Simulation summary

According to r²SCAN, the (001) surface of Tl2Pt3S4 (Fddd) has a surface formation energy of 0.12 J/m². According to r²SCAN, a (130)-oriented surface of ThSn2O6 (Pca2_1, no. 29) has a surface formation energy of 1.36 J/m². According to r²SCAN, a (010)-oriented surface of Ca3Mg5Zn10 (Cc, no. 9) has a surface formation energy of 0.95 J/m². According to r²SCAN, a (103)-oriented surface of Tc5Si3 (P4/mmm, no. 123) has a surface formation energy of 2.37 J/m². At the r2SCAN+rVV10 level, a (001)-oriented surface of Sc2Al5Si (P4/mmm, no. 123) shows a surface formation energy of 1.24 J/m². According to r2SCAN+rVV10, the (112) surface of HgZn2Be7Te10 (C2) has a surface formation energy of 0.50 J/m². According to r²SCAN, a (0001)-oriented surface of Al2Zr3O6(BO3)2 (R-3, no. 148) has a surface formation energy of 0.67 J/m². According to r²SCAN, a (112)-oriented surface of V3N (C222_1, no. 20) has a surface formation energy of 3.02 J/m². According to r²SCAN, a (11-2)-oriented surface of TiFe2BeSi2 (C2/m, no. 12) has a surface formation energy of 1.68 J/m². At the r²SCAN level, a (211)-oriented surface of Nb2CoB2 (P4/mbm, no. 127) shows a surface formation energy of 3.15 J/m². According to r²SCAN, the (210) surface of InAl3P4 (Pmn21) has a surface formation energy of 0.84 J/m². At the r2SCAN+rVV10 level, a (102)-oriented surface of TcF4 (I4/mmm, no. 139) shows a surface formation energy of 0.32 J/m².